| formula | symmetry | theory | result |
|---|---|---|---|
| cubic RhCo$_4$Hf | #216 | DFT-r2SCAN | spectral reflectance R(λ) at 450 nm 57 %; spectral reflectance R(λ) at 550 nm 54 %; spectral reflectance R(λ) at 633 nm 61 %; spectral reflectance R(λ) at 650 nm 62 % |
| MnGeF6 | R-3 | r2SCAN+U | valence-band hole effective mass within the ab plane 6.8 m_0; hole effective mass along the c axis 3.8 m_0 |